Calculated properties

HSE run on 4H-SiC in P63mc, interstitial N, 4H polytype, charge +2, spin 1/2, about Cs symmetry, nucleus: C with 4 Si at 1.84 to 1.90 Å, 2.73 Å from the atom with the most spin, mean of 2 alike finished: A_iso(¹³C) = 8.01 MHz, axial component b of the carbon-13 hyperfine tensor (A∥ = a + 2b) = 2.94 MHz, site spin magnetisation (Voronoi-cell integration) = 0.023 electrons, s-orbital spin population in the atom's PAW sphere = 0.002 electrons, spin-up minus spin-down p occupation in the atom's PAW sphere = 0.014 electrons